Simulation summary

Calculations on Cu3Ni2S12 [P2/m] with r²SCAN+rVV10 (remark: the magnetic order is undecided) yield a magnetic moment per atom of 0.1 Bohr magnetons per atom.
Calculations on Ba3Ti2Tc2O11 [Cmm2] with r²SCAN+U yield a magnetic moment per atom of 0.0 Bohr magnetons per atom.
With r²SCAN+U, we obtain for BeMn2O4 [Pnma] a magnetic moment per atom of 0.0 Bohr magnetons per atom.
Calculations on ThClF3 [P-6m2] with HSE06 yield a magnetic moment per atom of 0.0 Bohr magnetons per atom.
With r²SCAN+D3, we obtain for NBr3Cl2 [R3m] a magnetic moment per atom of 0.0 Bohr magnetons per atom.
With PBE, we obtain for Mn2Pd4ZnGa [Cmmm] a magnetic moment per atom of 0.0 Bohr magnetons per atom.
With r²SCAN+U, we obtain for Bi3Ga3Cr2O12 [Ia-3d] a magnetic moment per atom of 0.0 Bohr magnetons per atom.
With HSE06, we obtain for elpasolite Rb2KYF6 [Fm-3m] a magnetic moment per atom of 0.0 Bohr magnetons per atom.
Calculations on Sr3Fe2TeO9 [P-3c1] with HSE06 yield a magnetic moment per atom of 0.0 Bohr magnetons per atom.
Calculations on Bi2HfO4F2 [I4/mmm] with HSE06 yield a magnetic moment per atom of 0.0 Bohr magnetons per atom.
Calculations on Li7Sn2 [Cmmm] with r²SCAN yield a magnetic moment per atom of 0.0 Bohr magnetons per atom.
With r²SCAN+rVV10, we obtain for RbMoI6 [P21/m] a magnetic moment per atom of 0.0 Bohr magnetons per atom.
Calculations on Ta2TcB2 [P4/mbm] with r²SCAN yield a magnetic moment per atom of 0.0 Bohr magnetons per atom.
Calculations on Ba2BiCoO6 [C2/m] with r²SCAN yield a magnetic moment per atom of 0.0 Bohr magnetons per atom.
With r²SCAN, we obtain for Fe3TiTe4 [P-43m] a magnetic moment per atom of 0.0 Bohr magnetons per atom.
With r²SCAN, we obtain for BaPtGe [P213] a magnetic moment per atom of 0.0 Bohr magnetons per atom.